First-principles data

Sc2MnS4 (C2/m), As substituting for S (4-fold site), 1 in 16 / PBEsol / net magnetic moment of the simulation cell (spin only) 0.957 μB / largest atomic spin magnetic moment 4.001 μB
BaWN3 (P1), C substituting for N (site 6 of 6), 8.33% C doping / WC (remark: doubtful: the moment doesn't fit the electron count, so bands are partly filled on this k-mesh) / net magnetic moment of the simulation cell (spin only) 0.667 μB / largest atomic spin magnetic moment 0.175 μB